Calculated properties

Y3Te2Se2 (space group C2/m, monoclinic) / DFT (PBEsol) / bulk modulus: 49 GPa
IrPt6Ag3 (space group P3m1, trigonal) / MACE-MPA-0 (machine-learned potential) / bulk modulus: 181 GPa
Ba2In6Cd (space group P-3m1) / MACE-MPA-0 (machine-learned potential) / bulk modulus: 30 GPa
AgCdSbS4 (space group I-4, tetragonal) / DFT (r2SCAN) / bulk modulus: 26 GPa